formula, space group, method, remark, result, experiment
Ba3WS6, "Fm-3m, No. 225", PET-MAD-S 1.6 (machine-learned potential), -, lowest zone-centre optic mode frequency (negative when imaginary) -113.2 cm-1, -
lithium metaaluminate, "R-3m, No. 166", LDA, -, ΔH_f -2.9 eV/atom, LiAlO2 (phase not stated): formation enthalpy = -284.5 kcal/mol
CsAgO, "Cmcm, No. 63", PBEsol, doubtful, m_e* 1.05 mₑ, -
molybdenum mononitride, "P63mc, No. 186", PBEsol, -, volumetric mass density 7.940 g cm⁻³; ⟨d_NN⟩ 1.967 angstrom; lattice constant a 2.927 angstrom; c 6.199 angstrom; ⟨d⟩ from the Mo site to its 4 NNs 2.018 angstrom, MoN (hexagonal): density = 9.2 g/cm³ (298 K)